Calculated properties

1. YMnVSi2 (I-4m2): GGA-PBEsol (remark: doubtful) volume 15.6 Å³ per atom